amorphous SiO₂ capped with amorphous Hf₀.₅Zr₀.₅O₂, O vacancy (charge +2; 2.7 Å into the amorphous Hf0.5Zr0.5O2 from the interface; nearest its centre are O at 1.5 Å, O at 1.7 Å and Zr at 1.8 Å) in a stack / PBEsol on HSE06 geometries (remark: atoms' shifts narrowly missed their lab check; one small model of the interface; includes a wider rearrangement of the stack; atoms move off their sites) / defect-induced initial-state ΔE_B(Hf 4f) for one atom at a distance of 2.6 Å from the defect center 0.95 eV / defect-induced initial-state ΔE_B(O 1s) for one atom at a distance of 2.9 Å from the defect center 0.02 eV / defect-induced O 1s BE shift without final-state effects (one atom 3.1 Å from the defect center, lower signed value of the 2 site types there) -0.23 eV / defect-induced initial-state O 1s binding-energy shift for one atom 3.1 Å from the defect center (higher-valued of 2 site types at that distance) 0.45 eV / defect-induced initial-state ΔE_B(Hf 4f) for one atom at a distance of 3.2 Å from the defect center -0.04 eV / defect-induced initial-state ΔE_B(O 1s) for one atom at a distance of 3.2 Å from the defect center 0.44 eV